{"compound": "Ga₂S₂Te", "space_group": "I4₁md, tetragonal", "system": "lithium incorporated on the gallium sublattice (LiGa), site fraction 1/12", "method": "rSCAN", "remark": "doubtful: it includes the strain energy of another functional's geometry", "substitution energy [eV]": 0.51}
{"compound": "MnFe₃Co₃", "space_group": "Fmm2, orthorhombic", "method": "MACE-MPA-0 (machine-learned potential)", "volume [Å³/atom]": 11.5}